## pristine Pt(111), surface Pt atom (bonded to H and 9 Pt; level with the adsorbate-free surface's top heavy atom; one of 3 alike) beside the adsorbed product of the step GeH4 → GeH3* + H*, coverage 0.94 per nm²
PBEsol ΔSCF on r2SCAN+rVV10 geometries results
remark: its lab check passed, but had no case like this; the program warned about the relaxation's electronic state; the product may have lower forms
core-level Pt 4f7/2 binding energy (from the Fermi level, calibrated to one measured line): 70.83 eV
core-level Pt 4f7/2 binding-energy shift (relative to the substrate's own line): -0.23 eV